Computed values

tetragonal HfTiSn₄ (I422) was studied in optPBE-vdW (remark: doubtful: the cell and its end members may not have kept one structure), where its ΔE_mix vs. I4/mcm HfSn₂ and I4/mcm TiSn₂ equals 7.094 meV per atom.